rev-vdW-DF2//r²SCAN+rVV10 gives the removal of one surface atom as CH(g) on initially unpassivated, dimerized diamond (100) in the symmetric (2×1) structure, after adsorbing 11.9 hydrogen atoms per nm² (1.01 nm² cell) (remark: not checked against measurements; an upper bound; r2SCAN+rVV10's magnetism here may be an artefact) an energy cost of removal at the easiest site found, with any ligands abstracted from the surface of 10.73 eV.
HSE06 predicts that delta-Ni2Al3 (P-3m1) (r2SCAN structure) has a Sharvin conductance per unit area through the (0001) plane of 0.447 ×10¹⁵ S/m², a Sharvin conductance per unit area through the (10-10) plane of 0.594 ×10¹⁵ S/m², a Sharvin conductance per unit area through the (11-20) plane of 0.585 ×10¹⁵ S/m² and a Sharvin conductance per unit area through the (10-11) plane of 0.566 ×10¹⁵ S/m².
LDA gives AlN (wurtzite), In content 8.33% of all cation sites, adjacent basal planes filled in turn by In (stress-free, Al44In4N48 cell) (remark: the same calculation in r2SCAN+rVV10 missed its lab check) a kt² of 7.0 %.
HSE06 on r²SCAN+rVV10 geometries predicts that a freestanding Hf0.5Zr0.5O2 membrane with (100) faces and 6 cation layers, derived from the polar oIII polymorph (Pca2_1) (polar axis c, Hf and Zr in alternate planes, with 1 × (O replaced by 2 Cl) on each face per 26 Å² cell) (remark: not checked against measurements; the k-mesh can miss a band edge) has an IP of the P+ surface of 8.65 eV, an ionization energy of the negative polar surface of 8.98 eV, an electron affinity χ of the positively poled surface of 4.40 eV, an electron affinity (EA) on the face with negative polarisation charge of 4.74 eV and a calculated E_gap (counting any surface states) of 4.24 eV.
HSE06 predicts that substitutional Bi on the P site (Bi_P) in GaAl3P4 (P-43m) (an ordered alloy) has a full width at half maximum of the emission band at 300 K for electron capture at charge +1 of 0.33 eV.
B2GP-PLYP-D3(BJ)//ωB97X-D3(BJ) gives the gas-phase dissociative ionization e⁻ + SiH2(OMe)2 → SiH(OMe)2⁺ + H + 2 e⁻ (remark: not checked against measurements) a 0 K thermochemical limit for the reaction of 10.20 eV.
HSE06 predicts that interstitial H near the interface of SiO2 on Si(001) under 1.5% biaxial compression (8.3 Å into the Si from interface 1, bonded to 2 Si at charge +1, bonded to 1 Si at charge -1) (remark: one site in one model; a metastable level; this method missed its lab check) has a 0/-1 trap level above the valence band edge of amorphous SiO2 of 4.06 eV and a CTL (0/-1) depth below the a-SiO2 CBM of 3.41 eV.
ωB97M-V//r²SCAN+rVV10 predicts that SiH4 on a Si(100)-(2×1) slab whose dimers each hold one OH and one H, with all OH on the same side of the row (coverage 0.85 per nm², intact) (remark: not checked against measurements) has an adsorption energy E_ads (negative = exothermic) of -0.32 eV.
PBEsol predicts that C interstitial migration in C54 titanium disilicide (Fddd) (path: the lowest for long-range travel along one line) (remark: a rival form or path lies close; not checked against measurements) has a lowest principal component of the activation elastic dipole tensor, transition state minus the orientation average of the ground state (positive if the crystal expands) of -13.4 eV, a middle principal value of the elastic dipole difference between the transition state and the orientational average of the ground state, positive for expansion of 6.1 eV and a maximum eigenvalue of the elastic dipole difference P_saddle − ⟨Pgs⟩, with ⟨ ⟩ the average over orientations (positive = expansive) of 17.7 eV.
r²SCAN-D4/SMD//B3LYP-D4 gives the aqueous Si-Si cleavage reaction between HF and the Si(SiH3)(OH)F-SiH3 cluster model of silicon (3 further explicit waters, etchant at 1 mol/L, associative path) (remark: this method missed its lab check; the change with temperature is unreliable) a log10(k_Eyring/s⁻¹) per bond at 80 °C with 1 mol/L etchant of 1.1.
PBE0-D3(BJ)//ωB97X-D3(BJ) predicts that the gas-phase dissociation Rh(EtCp)(CO) → Rh(EtCp) + CO (remark: not checked against measurements; a ground state's spin is unsure) has a bond dissociation energy at 0 K of 2.12 eV.
HSE06 on r²SCAN+rVV10 geometries gives a free-standing (100) film of 8 cation layers cut from tetragonal (P42/nmc) HfO2 (indexed on a 3.6 × 3.6 × 5.2 Å cell, with 1 × (O replaced by 2 F) on each face per 37 Å² cell) (remark: this method missed its lab check; it may have no barrier to the lower form; only metastable; the k-mesh can miss a band edge) a bulk-based ionization potential (IP) of the surface with higher E_vac of 10.08 eV and an E_vac − E_VBM(bulk) on the side with the lower vacuum level of 9.43 eV.